Calculated properties

C4H12Cl2CuN20 in P4nc by r²SCAN+rVV10 shifted to the HSE06 gap → index of refraction at 589 nm for light polarized perpendicular to the c-axis 1.73, refractive index along the c axis at 589 nm 1.67
MnP-type molybdenum monoarsenide by DFT-r2SCAN → single-crystal elastic constant C44 63.7 GPa, single-crystal elastic constant C55 126 GPa, single-crystal elastic constant C66 123 GPa
Co₄FeZn in Cmmm, #65 by DFT-r2SCAN → volume magnetization μ0M 1.72 T, spin polarization at the Fermi level -60 %
C7H8BiBr3Te in P21/c by DFT-HSE06 → computed Eg^dir 3.24 eV, computed SOC-corrected band gap 2.64 eV, computed min. direct gap (incl. SOC) 2.68 eV
NH4NiPO4·H2O in Pmn21 by DFT-HSE06 → computed Eg^dir 5.66 eV
C₁₂H₂₅Cl₃CuN₄ in R3, #146 by r²SCAN+rVV10 → distance between the nearest hydrogen and carbon atoms 1.09 Å, distance between the nearest nitrogen and hydrogen atoms 1.12 Å, distance between the nearest nitrogen and carbon atoms 1.48 Å, distance between the nearest nitrogen and copper atoms 2.10 Å, distance between the nearest copper and chlorine atoms 2.37 Å
As₆IrRh in C2/m, #12 by DFT-r2SCAN → number of 4d electrons per rhodium atom in filled states 8.2, rhodium 4d band centre (filled states only, Fermi level at zero) -3.86 eV, number of 5d electrons per iridium atom in filled states 7.8, iridium 5d band centre (filled states only, Fermi level at zero) -4.03 eV, number of 4s electrons per arsenic atom in filled states 1.7, arsenic 4s band centre (filled states only, Fermi level at zero) -11.96 eV
Ag₂Cs₂Te₄V in C222, #21 by r²SCAN+rVV10 → Bader volume averaged over Cs sites 38.6 Å3, Bader volume averaged over Ag sites 24.3 Å3, Bader volume averaged over V sites 12.9 Å3, Bader volume averaged over Te sites 44.1 Å3
Ca2FeN2 in Pnma by DFT-r2SCAN → convex hull distance ΔE_hull 88 meV per atom, cohesive energy of the solid 4.49 eV/atom, ρ 3.44 g cm⁻³
C₁₂H₂₁NO₄ in P1, #1 by r²SCAN+rVV10 → single-crystal elastic constant C11 14.1 GPa, single-crystal elastic constant C12 7.2 GPa, single-crystal elastic constant C13 7.3 GPa, single-crystal elastic constant C22 26.5 GPa, single-crystal elastic constant C23 4.4 GPa, single-crystal elastic constant C33 21.0 GPa
MgNb₄O₁₂V in P1, #1 by r²SCAN+U shifted to the HSE06 gap → static refractive index n(0) 2.39, high-frequency relative permittivity 5.74, optical constant n at 589 nm 2.33, birefringence in the long-wavelength limit 0.142, optical birefringence at 589 nm 0.139, photon energy hν at the 1 per micron onset of direct absorption 1.67 eV
Mg₂O₈Pd₃ in C2/m, #12 by DFT-r2SCAN → E_form -1.25 eV/atom